C14 Co2Ta(10-10) surface, 12.4-Å-thick slab; DFT (PBE); magnetization M 0.15 Bohr magnetons per atom